formula  system  method  remark  result
polar o-HfO2 co-doped on the cation sublattice with Ca (6.25%) and Nb (12.5%)  stress-free, one quasi-random Hf26Nb4Ca2O64 cell, single domain, axis 1 the long one and 3 along the polarization as counted from fluorite  r2SCAN+rVV10  not checked against measurements; linear only in small strains  piezoelectric constant d33 -2.2 pm/V; piezoelectric constant d31 -3.0 pm/V; piezoelectric constant d32 -2.0 pm/V; piezoelectric constant d15 -1.0 pm/V; piezoelectric constant d24 16.6 pm/V; piezoelectric constant d33,f of a clamped film (along c) -3.83 pm/V
polar orthorhombic Pca21 phase of ZrO2 in which aluminum replaces 6.25% of the cations, filling consecutive cation planes normal to c one at a time, and 1.56% of the oxygen atoms are removed for charge balance  stress-free, Zr30Al2O63 cell, single domain, axis 1 the long one and 3 along the polarization as counted from fluorite  HSE06  not checked against measurements  piezoelectric constant d33 -1.8 pm/V; piezoelectric constant d31 -7.2 pm/V; piezoelectric constant d32 -1.7 pm/V; piezoelectric constant d15 -6.8 pm/V; piezoelectric constant d24 7.6 pm/V; piezoelectric constant d33,f of a clamped film (along c) -3.78 pm/V
w-GaN with 8.33% P on the anion sublattice  stress-free, Ga48P4N44 cell, single domain  r2SCAN+rVV10  this method missed its lab check  piezoelectric constant d33 2.5 pm/V; piezoelectric constant d31 -1.3 pm/V; piezoelectric constant d15 -2.9 pm/V; piezoelectric constant d33,f of a clamped film (along c) 1.90 pm/V
(Be, Zr)-codoped w-GaN with Be on 25% and Zr on 25% of cation sites  stress-free, one quasi-random Ga24Be12Zr12N48 cell, single domain  LDA  the same calculation in r2SCAN+rVV10 missed its lab check  piezoelectric constant d33 10.5 pm/V; piezoelectric constant d31 -4.4 pm/V; piezoelectric constant d15 -2.4 pm/V; piezoelectric constant d33,f of a clamped film (along c) 6.38 pm/V